First-principles data

BiCr2Te6 (space group P-31m, no. 162), collinear AFM, moments changing sign from one (0001) plane to the next by DFT (r2SCAN) (remark: doubtful: it includes the strain energy of another functional's geometry) -> E − E(FM start) -88.39 meV per Cr atom